Simulation summary

crystal & case & theory & remark & result \\
\hline
Si(100)(2×1)-H, one H atop each dimer atom & etch step (*Si)SiF3 + HF(g) + HF(g) → *SiH + HF(g) + SiF4(g) (HF breaking the last Si-Si back bond, with a second HF as the proton's relay; once the site has reacted with 2 HF), cell area 1.18 nm² & rev-vdW-DF2//r2SCAN+rVV10 & r2SCAN+rVV10 missed its lab check on barriers & forward activation barrier starting from the adsorbed reactant 1.58 eV; TS energy relative to separated reactants 0.95 eV; Ea,rev (from an intermediate) 2.76 eV \\
hydrogenated amorphous silicon carbide (SiC:H) with 42% H (modelled as Si40C44H60) & reaction Si-H + H2 → Si-H + H2 of one molecule with one Si-H bond, at the bond with the lowest transition state found & r2SCAN+rVV10 & barely checked against measurements; the glass is a bond-switching model; probably about 0.2 eV too low, to judge by coupled cluster on molecules & activation energy relative to the molecule's lowest-energy state next to the bond 2.29 eV \\
bare W(110) & reaction MoF6 → MoF5* + F* at a full inhibitor layer of acetic acid (bound by AcOH → C2H3O2* + ½ H2; 7.4 per nm²), 1.48 nm² cell & optB88-vdW//r2SCAN+rVV10 & not checked against measurements; a higher saddle may lie on the way; the adsorbed precursor is ionized, so this holds only at about one per cell; the inhibitors move aside, over an unknown barrier & ETS − EIS, with the adsorbed state as initial state (IS) 3.87 eV \\
amorphous SiO2 film surface with an areal OH density of 4.1/nm² & reaction O-H* + HfCp2Cl2 → O-Hf(C5H5)2Cl* + HCl (HfCp2Cl2 = dichlorobis(cyclopentadienyl)hafnium), supercell area of 1.45 nm² & optB88-vdW//r2SCAN+rVV10 & r2SCAN+rVV10 missed its lab check on barriers; a lower path may exist; one patch of a glass that a learned potential made; the adsorbed and transition states count from slightly different forms of the surface; the slab has a lower form & ETS − EIS, with the adsorbed state as initial state (IS) 1.03 eV \\
hydroxylated m-ZrO2(-111), OH_br density = 4.5 nm⁻² (br = bridging) & reaction O-H* + BCl3 → O-BCl2* + HCl (first ligand exchange), surface supercell of 1.33 nm² & rev-vdW-DF2//r2SCAN+rVV10 & r2SCAN+rVV10 missed its lab check on barriers & surface reaction barrier from the adsorbed reactant, E_act 1.10 eV; transition state energy with respect to the isolated reactants -0.96 eV; reverse reaction barrier measured from an intermediate 1.70 eV \\
AlN(0001), with NH2 on three in four of the top Al atoms and NH3 on the rest & reaction N-H* + Ru(C6H6)(chd) → N-Ru(chd)(C6H6·H)* (Ru(C6H6)(chd) = (benzene)(1,3-cyclohexadiene)ruthenium), 1.00 nm² cell & HSE06-D3(BJ)//r2SCAN+rVV10 & r2SCAN+rVV10 missed its lab check on barriers; a higher saddle may lie on the way; a lower path may exist; the polar slab has an unscreened field & ETS − EIS, with the adsorbed state as initial state (IS) 3.57 eV; TS energy relative to separated reactants 2.90 eV \\
amorphous Si3N4 with 4.3 NH2 and 4.3 NH per 100 Å² of surface & reaction N-H* + SiH2(NEt2)2 → N-SiH2(NEt2)* + HNEt2 (SiH2(NEt2)2 = bis(diethylamino)silane), supercell area of 2.33 nm² & optB88-vdW//r2SCAN+rVV10 & r2SCAN+rVV10 missed its lab check on barriers; its edge-sharing tetrahedra may be unusually reactive; one patch of a glass that a learned potential made; the slab has a lower form & ETS − EIS, with the adsorbed state as initial state (IS) 1.44 eV; TS energy relative to separated reactants 0.32 eV \\
H-covered Ge(001)-2×1, with one B atom as the first atom's partner in its dimer & reaction H* + H* → H2(g) (recombinative desorption) at neighbouring atoms of two dimers in one row (Ge-H and Ge-H), bare B (no H), cell area 2.56 nm² & rev-vdW-DF2//r2SCAN+rVV10 & r2SCAN+rVV10 missed its lab check on barriers & activation energy barrier (Ea) 1.30 eV; reverse activation barrier measured from the adsorbed final state 0.32 eV \\
Ag(111) with a terrace Cl coverage of 0.9 nm⁻² & etch step *Ag + *Cl → AgCl(g) (the Ag is an adatom, and takes Cl from the terrace), cell area 1.15 nm² & rev-vdW-DF2//r2SCAN+rVV10 & not checked against measurements; the saddle may be that of another motion & forward activation energy 0.08 eV; reverse reaction barrier with the products still adsorbed 0.04 eV; overall activation barrier including product desorption (maximum energy increase from any state to a subsequent one) 2.03 eV \\
non-crystalline SiCN hydrogenated to 21 at.% H (cell formula Si46N32C26H28) & reaction Si-C + H2O → Si-OH + H-C of one molecule with one Si-C bond, for the bond with the lowest-energy transition state found & r2SCAN+rVV10 & barely checked against measurements; the glass is a bond-switching model; this glass's gap and easiest reactions may be those of defects; probably about 0.2 eV too low, to judge by coupled cluster on molecules & activation energy relative to the molecule's lowest-energy state next to the bond 0.69 eV \\
clean Si(001)-2×1 & reaction Si2H6(g) → Si2H5* + H* (dissociative adsorption; Si2H5 goes to the Sb atom and H to the Si atom) at the two atoms of one dimer (bare Si and bare Sb), 2.36 nm² cell & RPBE//r2SCAN+rVV10 & r2SCAN+rVV10 missed its lab check on barriers; the saddle covers only part of the step & surface reaction barrier from the adsorbed reactant, E_act 0.26 eV; transition state energy with respect to the isolated reactants 0.40 eV \\
hydroxylated hexagonal La2O3(0001), with 10.0 OH per nm² & reaction O-H* + Hf(NEtMe)4 → O-Hf(NEtMe)3* + HNEtMe (first ligand exchange), 1.20 nm² cell & HSE06-D3(BJ)//r2SCAN+rVV10 & r2SCAN+rVV10 missed its lab check on barriers; crowded by its periodic images & surface reaction barrier from the adsorbed reactant, E_act 0.27 eV; transition state energy with respect to the isolated reactants -1.93 eV; reverse activation barrier measured from the adsorbed final state 1.18 eV \\
TiN(111), with a full layer of NH in the places of the next N & reaction N-H* + MoO2Cl2 → N-MoO2Cl* + HCl (first ligand exchange), surface supercell of 0.93 nm² & RPBE//r2SCAN+rVV10 & r2SCAN+rVV10 missed its lab check on barriers; a lower path may exist; other bonds change too; the path was followed in a higher electronic state & surface reaction barrier from the adsorbed reactant, E_act 1.51 eV; transition state energy with respect to the isolated reactants 1.26 eV; reverse activation barrier measured from the adsorbed final state 1.12 eV; effective energy barrier including the desorption step (largest climb from any state to any later state) 1.56 eV \\
amorphous Al2O3 film surface with an areal OH density of 7.2/nm² & reaction Mo(cht)(CO)3 → Mo(cht)(CO)2* + CO (Mo(cht)(CO)3 = tricarbonyl(cycloheptatriene)molybdenum), supercell area of 1.11 nm² & rev-vdW-DF2//r2SCAN+rVV10 & r2SCAN+rVV10 missed its lab check on barriers; one patch of a glass that a learned potential made; the slab has a lower form & ETS − EIS, with the adsorbed state as initial state (IS) 1.43 eV; TS energy relative to separated reactants 0.43 eV \\
hydroxyl-covered wurtzite ZnO(0001) (bridging OH coverage 5.6 nm⁻²) & reaction Hf(NMe2)4 → Hf(NMe2)3* + NMe2* (with further changes of bonds; Hf(NMe2)4 = tetrakis(dimethylamido)hafnium), supercell area of 1.08 nm² & optB88-vdW//r2SCAN+rVV10 & r2SCAN+rVV10 missed its lab check on barriers; crowded by its periodic images; includes a rearrangement of the surface; the polar slab has an unscreened field; the saddle may be that of another motion & ETS − EIS, with the adsorbed state as initial state (IS) 0.39 eV \\
adsorbate-free Si(001)-(2×1) & reaction SiH3Cl(g) → SiH2Cl* + H* (dissociative adsorption) at the two atoms of one dimer (bare Ge and bare Ge), surface supercell of 2.36 nm² & RPBE//r2SCAN+rVV10 & r2SCAN+rVV10 missed its lab check on barriers & surface reaction barrier from the adsorbed reactant, E_act 0.57 eV; transition state energy with respect to the isolated reactants 0.63 eV; barrier for the reverse reaction 1.52 eV; overall reaction barrier, maximum energy rise from any state to a subsequent state 0.63 eV \\
clean ruthenium (0001) surface & reaction BH3 → BH2* + H* (dissociative adsorption), surface supercell of 1.01 nm² & rev-vdW-DF2//r2SCAN+rVV10 & r2SCAN+rVV10 missed its lab check on barriers & surface reaction barrier from the adsorbed reactant, E_act 0.31 eV; transition state energy with respect to the isolated reactants -2.64 eV; barrier for the reverse reaction 0.21 eV \\
bare Mo(110) & reaction [C6H17N2Si]* + Mo(C6H6)2 → [C6H17N2Si]Mo(C6H6)* + C6H6 at a full inhibitor layer of bis(dimethylamino)dimethylsilane (bound by SiMe2(NMe2)2 → SiC6H17N2* + ½ H2; 2.0 per nm²), 1.54 nm² cell & r2SCAN+rVV10 & not checked against measurements; a spectator ligand has slipped on or left its metal; from a constrained structure, not a true saddle & ETS − EIS, with the adsorbed state as initial state (IS) 2.63 eV \\
adsorbate-free Ge(001)-(2×1) & reaction Sn (adatom) + Ge (top layer) → Sn (top layer) + Ge (adatom) (an adatom's exchange into the top layer), surface supercell of 2.56 nm² & HSE06-D3(BJ)//r2SCAN+rVV10 & not checked against measurements; its electronic state is in doubt & activation energy barrier (Ea) 0.64 eV; barrier for the reverse reaction 0.42 eV \\
α-AlF3(01-12) at its sixfold site & ligand transfer F* + Si(CH3)4 → CH3* + SiF(CH3)3, which hands CH3 to a top Al atom (originally bonded to 6 F), 1.92 nm² cell & RPBE//r2SCAN+rVV10 & r2SCAN+rVV10 missed its lab check on barriers; a lower path may exist & forward activation barrier starting from the adsorbed reactant 2.48 eV; TS energy relative to separated reactants 2.61 eV; reverse reaction barrier with the products still adsorbed 0.90 eV \\
amorphous HfO2 with 6.7 OH per nm² & reaction C4H10N* + H* → BuNH2 at a full inhibitor layer of butylamine (bound by BuNH2 + OH* → C4H10N* + H2O; 4.2 per nm²), 1.19 nm² cell & r2SCAN+rVV10 & this method missed its lab check on layers' densities and losses; one patch of a glass that a learned potential made & kinetic barrier 0.71 eV; ΔEr (products adsorbed on the surface) 0.14 eV; reaction energy with products at infinite separation 1.07 eV; gaseous product desorption energy 0.93 eV \\
Ge(001)-2x1:H & reaction GeH4(g) + H* → GeH3* + H2(g) (exchange with a surface group; the molecule's Ge atom gives one of its own H atoms to the leaving group, and takes the surface's) at a surface Ge atom, surface supercell of 2.56 nm² & HSE06-D3(BJ)//r2SCAN+rVV10 & not checked against measurements; a lower path may exist & surface reaction barrier from the adsorbed reactant, E_act 2.15 eV; transition state energy with respect to the isolated reactants 1.83 eV; reverse activation barrier measured from the adsorbed final state 2.44 eV; effective energy barrier including the desorption step (largest climb from any state to any later state) 2.15 eV \\
4H-SiC(0001) with 1 ML of OH (one atop each surface Si) & reaction O-H* + SiMe3(NMe2) → O-SiMe3* + HNMe2 (SiMe3(NMe2) = (dimethylamino)trimethylsilane), supercell area of 0.98 nm² & optB88-vdW//r2SCAN+rVV10 & r2SCAN+rVV10 missed its lab check on barriers; a higher saddle may lie on the way; on the hexagonally stacked one of this polytype's two terraces & ETS − EIS, with the adsorbed state as initial state (IS) 1.62 eV; TS energy relative to separated reactants 0.85 eV \\
non-crystalline SiCN hydrogenated to 39 at.% H (cell formula Si36N22C28H54) & reaction Si-N + HBr → Si-Br + H-N of one molecule with one Si-N bond, one typical site, r(Si–N) = 1.77 Å, CN of attacked Si = 3 N + 1 C, CN of leaving N = 3 Si, θ(Si–N–Si) = 118°, 122° from the reacting bond & rev-vdW-DF2 on r2SCAN+rVV10 geometries & barely checked against measurements; the glass is a bond-switching model; probably about 0.2 eV too low, to judge by coupled cluster on molecules; the highest of 2 saddles; the molecule is no longer intact at the start & activation energy relative to the molecule's lowest-energy state next to the bond 0.81 eV \\